Calculations on BiAsO<sub>4</sub> (I4<sub>1</sub>/amd) with hybrid DFT (HSE06) yield a ρ of 6.749 g/cm3, a mean nearest-neighbor separation of 1.814 Å, a lattice constant a of 7.286 Å and a c-axis lattice parameter of 6.450 Å. In experiments on BiAsO4 (phase not stated), the density is 7.14 g/cm³.
With DFT (r2SCAN), we obtain for TiTaRe3 (Fmm2) a ρ of 16.92 g/cm3, a mean nearest-neighbor separation of 2.672 Å, a lattice constant a of 3.125 Å, a lattice constant b of 4.521 Å, a c-axis lattice parameter of 21.89 Å and a mean distance between the Re site and its first-shell neighbors of 2.803 Å.
With DFT-PBEsol, we obtain for CrCuPd<sub>6</sub> (P4/mmm) (remark: not the ground state) a ρ of 11.21 g/cm3, a mean nearest-neighbor separation of 2.698 Å, a lattice constant a of 5.417 Å, a c-axis lattice parameter of 3.806 Å and a mean bond length between the Cu site and its 12 nearest neighbours of 2.706 Å.
With DFT (r2SCAN), we obtain for Lu4NO3 (Pm-3m) a ρ of 12.32 g/cm3, a mean nearest-neighbor separation of 2.341 Å, a lattice constant a of 4.682 Å and a mean bond length between the Lu site and its 6 nearest neighbours of 2.341 Å.
Calculations on SnSeTe (P3m1) with rev-vdW-DF2 yield a ρ of 6.450 g/cm3, a mean nearest-neighbor separation of 2.928 Å, a lattice constant a of 4.192 Å, a c-axis lattice parameter of 5.502 Å and a mean bond length between the Sn site and its 6 nearest neighbours of 2.947 Å.
With DFT (r2SCAN), we obtain for LaCdIn (P6<sub>3</sub>mc) a ρ of 7.204 g/cm3, a mean nearest-neighbor separation of 3.059 Å, a lattice constant a of 4.963 Å, a c-axis lattice parameter of 7.911 Å and a mean bond length between the Cd site and its 10 nearest neighbours of 3.308 Å.
With rev-vdW-DF2, we obtain for PbSbF<sub>5</sub> (Cc) a ρ of 6.349 g/cm3, a mean nearest-neighbor separation of 2.184 Å, a lattice constant a of 13.50 Å, a lattice constant b of 6.020 Å, a c-axis lattice parameter of 6.124 Å and a lattice angle β of the conventional cell of 117.0 deg.
Calculations on zinc-blende SiGe (-1% strain applied along the [001] axis) with hybrid DFT (HSE06) yield a ρ of 3.936 g/cm3, a mean nearest-neighbor separation of 2.399 Å, a minimum first-shell distance around Ge of 2.399 Å, a distance from Ge to its farthest first-shell neighbor of 2.399 Å and an average lateral strain of 0.286 %.
Calculations on Co<sub>2</sub>Au<sub>2</sub>CuSb (P-6m2) with DFT-PBEsol (remark: doubtful) yield a ρ of 13.13 g/cm3 and a c-axis lattice parameter of 5.549 Å.
With r²SCAN+rVV10, we obtain for MoOF<sub>4</sub> (C2/c) a ρ of 3.734 g/cm3, a mean nearest-neighbor separation of 1.791 Å, a lattice constant a of 18.19 Å, a lattice constant b of 5.568 Å, a c-axis lattice parameter of 14.42 Å and a lattice angle β of the conventional cell of 113.7 deg.
Calculations on MgSc2Se4 (P-42m) with hybrid DFT (HSE06) yield a ρ of 3.460 g/cm3, a mean nearest-neighbor separation of 2.575 Å, a lattice constant a of 5.913 Å, a c-axis lattice parameter of 5.905 Å and a mean bond length between the Sc site and its 4 nearest neighbours of 2.574 Å.
Calculations on SrMnIn3 (Pm-3m) (+1% uniaxial strain along [001]) with DFT (r2SCAN) yield a ρ of 5.859 g/cm3, a mean nearest-neighbor separation of 2.794 Å, a minimum first-shell distance around Sr of 3.642 Å, a distance from Sr to its farthest first-shell neighbor of 3.661 Å and an average lateral strain of -0.011 %.